Calculated properties

At the r2SCAN+rVV10 level, Bi substituting for Sb (site 6 of 8) in In3AlSb4 (space group Cm) (1 in 16) shows a ΔE_sub of 0.41 eV. According to r2SCAN+D3(BJ)-ATM, rhombohedral CuPtF6 (space group R-3, no. 148) has an average DOS within approximately ±0.4 eV of the Fermi level of 0.345 states/eV per atom, a spin polarization near the Fermi level of -99.91 % and a largest on-site spin moment of 0.792 μ_B. At the MS-PBEl level, the hexagonal Ta2PdAl3(10-10) surface (space group P6_3/mmc, no. 194) (13.4 Å thick) shows a vacuum work function of 4.07 eV. At the r2SCAN+rVV10 level, the (110) surface of Ir3InAl2 (space group P4/mmm) (4.2 Å film) shows a vacuum work function of 4.97 eV. According to r2SCAN+SOC, Hf7TaC6N2 (space group Cm) has an average DOS within approximately ±0.4 eV of the Fermi level of 0.202 states/eV per atom. According to r2SCAN, the L21 PrAu2In(110) surface (5.0 Å thick) has a magnetic moment per atom of 0.65 Bohr magnetons per atom. According to HSE06, Na substituting for Mg in Mg2VO4 (space group Fd-3m) (1 in 8) (remark: doubtful: the cell's symmetry or starting geometry may have kept it from a lower structure) has an average DOS within approximately ±0.4 eV of the Fermi level of 0.067 states/eV per atom and a largest on-site spin moment of 0.792 μ_B. At the AM05 level, a (11-20) film of Co3Cu (about 7 Å thick ({110} on the underlying cubic axes)) shows a magnetic moment per atom of 1.23 Bohr magnetons per atom. According to r2SCAN+SOC, tetragonal AuAg2S2 (space group I4/mmm, no. 139) has an average DOS within approximately ±0.2 eV of the Fermi level of 0.208 states/eV per atom. According to MACE-MPA-0 (machine-learned potential), the monoclinic PdNiGe2(010) surface (space group P2_1/m, no. 11) (7.0 Å thick) has a surface energy σ of 1.14 J m⁻². At the r2SCAN level, the (010) surface of Ba2Ag2Sn (space group C2/c) (9.4 Å film) shows a vacuum work function of 2.69 eV. At the MACE-MPA-0+D3(BJ) (machine-learned potential) level, monoclinic In3GaSe4 (space group Cm, no. 8) shows a cell volume per atom of 28.9 Å³/atom.